Computed values

Within revTPSS, Co3Si [Fm-3m] is found to have an E_f of -0.4 eV per atom.
Pb2Ac2O7 [Fd-3m] was studied in r2SCAN+rVV10, where its E_f equals -2.4 eV per atom.
PbZn2GeO6 [R3] was studied in DFT-r2SCAN, where its E_f equals -1.4 eV per atom.
Within DFT-r2SCAN, NdYMgSiO6 [P2_1] is found to have an E_f of -3.4 eV per atom.
Zr5TiNi6As5P [P21/m] was studied in DFT-r2SCAN, where its E_f equals -1.0 eV per atom.
VRu2Ir2 [C2/c] was studied in DFT-r2SCAN, where its E_f equals -0.3 eV per atom.
Within DFT-HSE06, Tl10Sr12O17 [C2/m] is found to have an E_f of -1.9 eV per atom.
Ba2Ir9Al9 [P4/nmm] was studied in r2SCAN+rVV10, where its E_f equals -0.9 eV per atom.